First-principles data

CSi3 (No. 8) by DFT (PBEsol) => ρ 3.050 g/cm^3, mean distance to the closest neighbouring atom 1.981 Å, cell length a 20.09 Å, unit-cell parameter b 2.755 Å, c-axis lattice parameter 5.812 Å, ∠(a, c) of the conventional cell 102.1 deg
TiCuRbN2 (No. 115) by DFT (PBE) => computed Eg 0.94 eV